First-principles data

We ran HSE06 on the Ag_i defect in non-crystalline Sc2O3 (mean over sites) (remark: this method missed its lab check; a learned potential made the glass) and found that its vertical transition level (0 → +1) relative to the valence band maximum is 2.92 eV, its E_CBM − ε_vert(0→+1) is 2.57 eV, its vertical transition level (0 → -1) relative to the valence band maximum is 4.93 eV, its E_CBM − ε_vert(0→-1) is 0.56 eV, its vertical transition level (-1 → 0) relative to the valence band maximum is 2.81 eV and its E_CBM − ε_vert(-1→0) is 2.68 eV.
We ran r²SCAN+rVV10 on non-crystalline Zn–In–Zr–O (19.3 at.% Zn, 13 at.% In, 9.6 at.% Zr and 58.1 at.% O) (remark: a learned potential made the glass; this method failed its lab check; its conductivities tend to be low) and found that its Allen–Feldman thermal conductivity κAF at T = 100 K is 0.478 W/m-K, its Allen–Feldman thermal conductivity κAF at T = 150 K is 0.637 W/m-K, its Allen–Feldman thermal conductivity κAF at T = 200 K is 0.746 W/m-K, its Allen–Feldman thermal conductivity κAF at T = 250 K is 0.820 W/m-K, its Allen–Feldman thermal conductivity κAF at T = 400 K is 0.932 W/m-K and its Allen–Feldman thermal conductivity κAF at T = 500 K is 0.964 W/m-K.